[DFT (PBEsol)] MgHg₃Se₂Te₂ (space group Pmm2), Cu atom occupying a Hg lattice site (next to 2 Se and 2 Te), substitution level 1/12: calculated E_gap (HOMO-LUMO) = 0.000 eV